Computed values

Ta2NbVN4 [P-6m2], (11-20) surface, 7.2 Å film
functional: GGA-PBEsol
surface energy: 3.24 J/m2

monoclinic Au5Zn2 [No. 15], (001)-oriented surface, 7.3 Å film
functional: HSE
remark: doubtful: it includes the strain energy of another functional's geometry
surface energy: 0.89 J/m2

CoNiAl6 [R3m], (11-20) surface, 4.1 Å film
functional: r²SCAN+rVV10
remark: doubtful: it includes the strain energy of another functional's geometry
surface energy: 1.47 J/m2

orthorhombic La2Pd2Pt [No. 71], (001)-oriented surface, 12.1 Å film
functional: MACE-MPA-0 (machine-learned potential)
surface energy: 1.15 J/m2

tetragonal GeIr2LaSi [No. 107], (100)-oriented surface, 4.1 Å film
functional: r²SCAN+SOC
remark: doubtful: it includes the strain energy of another functional's geometry
surface energy: 1.70 J/m2

orthorhombic As3Pd2Sr3 [No. 63], (010)-oriented surface, 11.2 Å film
functional: HSE
remark: doubtful: it includes the strain energy of another functional's geometry
surface energy: 0.68 J/m2

trigonal HKNaP [No. 156], (11-20)-oriented surface, 14.9 Å film
functional: GGA-PBEsol
surface energy: 0.30 J/m2

orthorhombic AlGaInP3 [No. 36], (110)-oriented surface, 7.7 Å film
functional: HSE
surface energy: 0.72 J/m2

monoclinic C4Mo2NbTi [No. 12], (010)-oriented surface, 4.6 Å film
functional: PET-OMAD-S (machine-learned potential)
surface energy: 3.07 J/m2

cubic NbRuTa2 [No. 225], (110)-oriented surface, 6.8 Å film
functional: r²SCAN
surface energy: 2.77 J/m2

MgHfO3 [R-3], (10-11) surface, 8.7 Å film
functional: HSE
surface energy: 1.55 J/m2

rhombohedral CuInS2 [No. 160], (11-20)-oriented surface, 5.8 Å film
functional: DFT-LDA
remark: doubtful: it includes the strain energy of another functional's geometry
surface energy: 0.56 J/m2

Rh3In4 [R-3m], (0001) surface, 7.2 Å film
functional: GGA-PBEsol
surface energy: 1.13 J/m2

InBiS2 [C2/m], (010) surface, 7.4 Å film
functional: HSE
remark: doubtful: it includes the strain energy of another functional's geometry
surface energy: 0.24 J/m2

Sc3P [Pnma], (010) surface, 8.3 Å film
functional: DFT-LDA
remark: doubtful: it includes the strain energy of another functional's geometry
surface energy: 1.64 J/m2

tetragonal Co3Ni2Pd [No. 123], (101)-oriented surface, 4.9 Å film
functional: EAM (force field)
surface energy: 2.01 J/m2

tetragonal Ge2PdZr2 [No. 127], (100)-oriented surface, 13.2 Å film
functional: r²SCAN
surface energy: 1.85 J/m2

monoclinic Al2AsInP2 [No. 8], (010)-oriented surface, 8.0 Å film
functional: HSE
surface energy: 0.80 J/m2

hexagonal As2Ba3BiNa3 [No. 189], (10-10)-oriented surface, 21.2 Å film
functional: GGA-PBEsol
surface energy: 0.54 J/m2

Ta3Ru2Al [P4/mmm], (110) surface, 4.2 Å film
functional: HSE
remark: doubtful: it includes the strain energy of another functional's geometry
surface energy: 2.43 J/m2

monoclinic As2GaIn3N2 [No. 8], (010)-oriented surface, 3.8 Å film
functional: r²SCAN+D4
remark: doubtful: it includes the strain energy of another functional's geometry
surface energy: 0.60 J/m2

rhombohedral MoV4 [No. 166], (0001)-oriented surface, 13.0 Å film
functional: HSE
remark: doubtful: it includes the strain energy of another functional's geometry
surface energy: 3.18 J/m2

BaCaNi4Ge2 [P-6m2], (11-20) surface, 8.1 Å film
functional: HSE
remark: doubtful: it includes the strain energy of another functional's geometry
surface energy: 1.15 J/m2

tetragonal Pb2Pt [No. 140], (100)-oriented surface, 13.9 Å film
functional: HISS+SOC
remark: doubtful: it includes the strain energy of another functional's geometry
surface energy: 0.27 J/m2